a bilayer of GaSe-type Ga2SSe (Se-Ga-Ga-S from the bottom) on GaSe-type Ga2SSe (S-Ga-Ga-Se from the bottom) in AbbA BaaB stacking, sites lettered from the bottom, anions in capitals
functional: rev-vdW-DF2
remark: not checked against measurements
interlayer shear mode of rigid layers: 13.5 cm-1
interlayer breathing mode of rigid layers: 27.7 cm-1

amorphous In-Ga-Zn-O (In:Ga:Zn = 1:4:1), O atom (bonded to 3 Ga; 3.14 Å from the defect) at an O vacancy (charge +2; the missing O was bonded to 2 Ga and 1 Zn; nearest metals Zn at 2.0 Å, Ga at 2.3 Å, Ga at 2.6 Å, In at 3.0 Å and Ga at 3.7 Å)
functional: r2SCAN
remark: such values missed their lab check; a learned potential made the glass; includes a lasting rearrangement of the glass
quadrupole coupling C_Q of ¹⁷O: 4.87 MHz
field-gradient asymmetry η: 0.53